Sc₃SnN₂ (P6₃/mmc) by r2SCAN+SOC => density of states within about 0.4 eV of the Fermi energy 0.247 states/eV per atom
NaGa₅S₉ (P1), far configuration by DFT (r2SCAN) => calculated largest spacing between adjacent energy levels near the Fermi level 2.317 eV, calculated energy gap between occupied and unoccupied states 0.000 eV
Hf₂ZrS₃Se₃ (Cm) by r2SCAN+D3(BJ) => formation energy -1.7 eV per atom
Cu₂MnGeS₄ (Fmm2) by DFT-PBEsol => average volume per atom 18 Å³/atom